First-principles data

- reaction Rh(CH2CHCH2)3(g) + 3/4 CH3CH2OH(g) → Rh(s) + 3 CH3CHCH2(g) + 3/4 CH2CO(g): ωB97M-V with measured sublimation enthalpies (remark: this method missed its lab check) enthalpy of reaction at 298 K -1.08 eV
- the reaction MoCp(CO)2(NO)(g) + 11 N2O(g) → Mo(s) + 7 CO2(g) + 5/2 H2(g) + 23/2 N2(g): ωB97M(2) with measured sublimation enthalpies (remark: the same calculation in ωB97M-V missed its lab check) enthalpy of reaction at 298 K -35.30 eV
- NbSi<sub>2</sub>(s) formation via NbF<sub>5</sub>(g) + 13/2 SiH<sub>3</sub>Cl(g) → NbSi<sub>2</sub>(s) + 5/4 SiF<sub>4</sub>(g) + 13/4 SiH<sub>2</sub>Cl<sub>2</sub>(g) + 13/2 H<sub>2</sub>(g): ωB97M-V with measured sublimation enthalpies and rev-vdW-DF2's formation energy of the solid (remark: this method missed its lab check) enthalpy of reaction at 298 K -5.11 eV
- reaction 3 MoO2Br2(g) + 10 SiCl4(g) + 20 H2(g) → Mo3Si(s) + 3 SiBr2(g) + 6 SiO(g) + 40 HCl(g): ωB97M(2) with measured sublimation enthalpies and rev-vdW-DF2's formation energy of the solid (remark: the same calculation in ωB97M-V missed its lab check) enthalpy of reaction at 298 K 37.12 eV